DFT results

Formula & Symmetry & Method & Remark & net spin moment [μ_B/atom] \\
\hline
trigonal Hf₂Zr₅B₄N₄ & P3m1, no. 156 & DFT-r2SCAN & - & 0.0 \\
LaYbNiN & Cmcm & DFT-r2SCAN & the magnetic order is undecided & 0.0 \\